DFT results

We ran HSE06@PBE on ordered Cd0.25Zn0.75Se0.5S0.25Te0.25 in Cmm2 and found that its calculated VBM–CBM gap is 1.63 eV.